1. (11-20)-oriented MgN2V surface in R-3m, #166, 7.2 Å thick film: DFT (r2SCAN) average distance from each atom to its closest neighbor 1.962 Å, slab thickness between the outermost nuclei 5.929 Å, smallest interatomic separation 1.849 Å